First-principles data

CuMoZrHf (F-43m) (using the HfZrMoIr cell parameters) was studied in GGA-PBEsol, where its electron-phonon resistivity at 300 K equals 18.1 uOhm cm. Within HSE, PbZnPAs (R3m) is found to have a theoretical energy band gap of 0.00 eV.